DFT results

With GGA-PBEsol, we obtain for GaSr<sub>2</sub>BaO<sub>4</sub>F in I4/mcm a calculated largest energy gap near the Fermi level of 4.070 eV and a calculated gap between the highest occupied and lowest unoccupied levels of 4.070 eV.

With r2SCAN+SOC, we obtain for the (101) surface of Ag2HgBr4 in I-42m (10.7 Å film) an ionization potential of 6.77 eV.

With PET-MAD-S 1.6 (machine-learned potential), we obtain for the GaIn<sub>4</sub>P<sub>2</sub>As<sub>3</sub> (100) surface in C2 (t<sub>film</sub> = 18.7 Å) a surface energy σ of 0.96 J/m2.

With HSE, we obtain for a neutral O interstitial in WV3SeTe7 in Cm (36-atom cell, from the pure elements) (remark: doubtful: it includes the strain energy of another functional's geometry) an E<sub>f</sub> of -1.30 eV.

With HSE, we obtain for cesium sodium copper oxide (CsNa<sub>2</sub>CuO<sub>2</sub>) in Fmmm (remark: doubtful: two programs disagree under PBEsol) a lattice constant c of 10.19 Å.

Calculations on La on the Ca site (LaCa) in Ba-Ca-Mg compound BaCaMg in C2/m (on 1 of 12 sublattice sites) with GGA-PBEsol yield a D(E) averaged from about 0.4 eV below to about 0.4 eV above E<sub>F</sub> of 1.264 states/eV per atom.

Calculations on Hf on the Zr site (HfZr) (14-fold site) in zirconium antimonide (Zr<sub>3</sub>Sb<sub>4</sub>) in I4/mmm (on 1 of 15 sublattice sites) with LDA (remark: doubtful: it includes the strain energy of another functional's geometry) yield a substitutional energy of 0.50 eV.

With r2SCAN+rVV10, we obtain for the (110) surface of TiPd in P4/mmm (21.7 Å film) an E<sub>vac</sub> − E<sub>F</sub> of 4.19 eV.